{"formula": "orthorhombic Sc₃Rh", "sg": "#62", "xc": "SG4", "computed band gap [eV]": 0.00, "lab value": "Sc3Rh (phase not stated): band gap 0 eV (a metal, no gap)"}
{"formula": "tetragonal TlIO₄(100) surface", "sg": "#88", "case": "thickness t = 8.8 Å", "xc": "DFT-HSE06", "computed band gap [eV]": 3.72}